DFT results

Compound & Symmetry & System & Theory & Remark & Result \\
\hline
(0 0 1) V$_{2}$Al$_{3}$ surface & P4$_{1}$32 & 10.0 Å thick & r2SCAN meta-GGA & - & mean distance to the nearest neighbour 2.547 Å; distance between the film's outermost nuclei 9.160 Å; shortest distance between two atoms 2.309 Å \\
Zr5Cu2Ga & I4/mmm & - & PET-MAD-S 1.6 (machine-learned potential) & doubtful: it relaxed to a cell whose proportions differ from the given one's by over 8% & volume 19 Å³/atom \\
K2MnI5 & I4mm & (100) surface, 12.5 Å film & DFT (PBEsol) & - & electron affinity 5.1 eV \\
C14 Nb$_{2}$Ni$_{3}$Si & - & neutral vacant Nb site (Va$_\text{Nb}$), supercell size: 36 atoms & SG4 & - & density of states within about 0.4 eV of the Fermi level 1.107 states/eV per atom \\
UPdSb$_{2}$ & P4/nmm & Si-for-Sb substitution (Si$_\text{Sb}$) (4-fold site), on 1 of 16 sublattice sites & r2SCAN meta-GGA & - & density of states within about 0.4 eV of the Fermi level 0.820 states/eV per atom; spin polarisation near the Fermi level -6.50 %; net spin moment of the cell 0.763 μB; largest spin moment on one atom 2.357 μB \\
(11$\bar{2}$0) Ba$_{2}$PtGa surface & R3m & 6.7 Å thick & r2SCAN meta-GGA & - & mean distance to the nearest neighbour 2.859 Å; distance between the film's outermost nuclei 4.816 Å; shortest distance between two atoms 2.455 Å \\
Ti$_{4}$MoCu$_{3}$ & P4/mmm & Mn-for-Mo substitution (Mn$_\text{Mo}$), on 1 of 4 sublattice sites & PET-OMat-S (machine-learned potential) & - & substitution energy -0.3 eV \\
HfZr2TiS6O2 & C2 & - & r2SCAN meta-GGA & - & formation energy -1.9 eV/atom \\
Cs$_{2}$NbClI$_{5}$ & I4mm & Br-for-Cl substitution (Br$_\text{Cl}$), on 1 of 4 sublattice sites & r2SCAN+SOC & - & density of states within about 0.4 eV of the Fermi level 0.747 states/eV per atom \\
Ta$_{2}$W$_{2}$S$_{7}$Te & P3m1 & neutral antisite Te on the S sublattice (Te$_\text{S}$) (site 3 of 7), supercell size: 36 atoms & rVV10 & - & density of states within about 0.4 eV of the Fermi level 0.461 states/eV per atom \\
Ba$_{4}$Ca$_{5}$Se$_{3}$Te$_{6}$ & C2 & - & r2SCAN meta-GGA & - & formation energy -2.1 eV/atom \\
Sr$_{5}$Bi$_{3}$O & Fmmm & - & DFT (PBEsol) & doubtful: the cell's symmetry or starting geometry may have kept it from a lower structure & density of states within about 0.4 eV of the Fermi level 0.265 states/eV per atom \\
Sc2FeSi2 & C2/m & - & HISS & - & calculated band gap 0.0 eV \\
CrMnRh$_{6}$ & P4/mmm & - & vdW-DF2 & - & density of states within about 0.4 eV of the Fermi level 1.097 states/eV per atom; spin polarisation near the Fermi level 28.36 %; largest spin moment on one atom 2.915 μB \\
HfZrTi2N4 & P4/mmm & Ge substituting for Ti, 1 in 8 & r2SCAN meta-GGA & - & density of states within about 0.4 eV of the Fermi level 0.396 states/eV per atom \\
15R-zinc monosulfide & - & Sb-for-Zn substitution (Sb$_\text{Zn}$) (site 2 of 5), doped with 20% antimony & BLYP & - & calculated gap between filled and empty levels 0.000 eV \\